Compound & Space group & Case & Method & net spin magnetic moment per cell [Bohr magnetons] & max. atomic spin moment m_s [Bohr magnetons] \\
\hline
SnGeO4 & C2/m & neutral missing Ge atom, 36-atom cell & r2SCAN+rVV10 & 4 & 0.807 \\